DFT results

MgCdZn2O4 (space group No. 8) / r2SCAN meta-GGA (remark: doubtful: it includes the strain energy of another functional's geometry) / E_form -1.8 eV atom⁻¹
Zr2S2SeTe, sheet, +3% biaxial strain in its plane / DFT (PBE) (remark: doubtful) / EA 4.9 eV
CdPO3 (space group No. 146), +2.4% strain along [0001], no Poisson relaxation / DFT (PBEsol) / avg. NN distance rNN 1.693 Å / smallest first-neighbour distance of oxygen 1.494 Å / longest center-to-vertex distance in the O coordination polyhedron 1.620 Å
PdNiGe2 (space group No. 31), uniaxially strained by -1% along [001] / LAK / DOS within ~0.2 eV of EF 0.274 states/eV per atom
CuAl5 (space group No. 164), uniaxially strained by -3% along [0001] / MACE-MPA-0 (machine-learned potential) / lowest zone-centre optic mode frequency (negative when imaginary) 19.78 1/cm
BiIr2NbS8 (space group No. 31), (001) plane strained biaxially by +2% / PBE+D3(BJ) / atomic volume 20 A^3/atom
GeSiO4 (space group No. 14), uniaxially strained by -1% along [100] / HSE06@PBE / computed minimum direct energy gap 4.779 eV
Bi2FeAlO6 (space group No. 123) / MACE-MPA-0 (machine-learned potential) (remark: without LO-TO splitting) / top zone-centre optical mode 624 1/cm
CdZn3Se4 (space group No. 38) / PW91 / E_form -0.7 eV atom⁻¹
Rb3Ca2Cl7 (space group No. 139) / revPBE+D3(BJ) / computed bandgap 5.2 eV
WSiC2 (space group No. 156) / PET-OMat-S (machine-learned potential) / atomic volume 12 A^3/atom
LuNi2Ge2 (space group No. 139) / WC / computed bandgap 0.0 eV